Simulation summary

Co₂Mg₁₁ [No. 217] | DFT (r2SCAN) | electrons outside the atoms per formula unit 0.32